Computed values

As5P3 (space group P1, #1)
functional: PET-OMat-S (machine-learned potential)
remark: doubtful: it includes the strain energy of another functional's geometry
ΔE_mix vs. Cmce P and Cmce As: 38.76 meV per atom